1. KCuZnTe2 (I-4m2, #119): r2SCAN ΔHf -0.6 eV per atom